Calculated properties

r2SCAN+rVV10 run on amorphous Al2O3 with 7.2 OH groups/nm², C atom (bonded to 2 H, N and C; one of 4 alike) of intact adsorbed SiH2(NEt2)2, coverage 0.45 per nm² (remark: one small patch, and a learned potential made the glass; the surface is metastable, as it has a lower form) finished: bond length d(C-H) = 1.09 Å, bond length d(C-N) = 1.51 Å, interatomic distance between bonded C atoms = 1.52 Å, vertical distance above the highest heavy atom of the adsorbate-free surface = 1.1 Å